Formula; System; Method; Remark; Result
clean Ta(110) surface; "Cl atom (in AlCl2; bonded to Al) of the adsorbed product of the step AlCl3 → AlCl2* + Cl*, surface concentration Γ = 0.81 nm⁻²"; r²SCAN+rVV10; the product may have lower forms; "Cl-Al bond distance 2.10 Å; height relative to the topmost heavy atom of the surface before adsorption 4.2 Å"
clean anatase TiO₂(101) surface; Cl atom (bonded to Al) of intact adsorbed AlCl3, surface concentration Γ = 0.86 nm⁻²; r²SCAN+rVV10; -; "Cl-Al bond distance 2.09 Å; height relative to the topmost heavy atom of the surface before adsorption 3.1 Å"
bare (001) surface of C54-TiSi₂; "Cl atom (in CH3AlCl2; bonded to Al, and to Ti of the surface; one of 2 alike) of reacted AlMeCl2 (inserted into a surface bond), surface concentration Γ = 0.64 nm⁻²"; r²SCAN+rVV10; "the thin slab distorts; the surface is metastable, as it has a lower form; other products may be lower"; "Cl-Al bond distance 2.32 Å; bond length between adsorbate Cl and surface Ti 2.55 Å; height relative to the topmost heavy atom of the surface before adsorption 2.5 Å"